With r2SCAN, we obtain for the (4 1 1) surface of tetragonal Hf5Ge3 (space group #140) a surface energy γ of 1.92 J/m².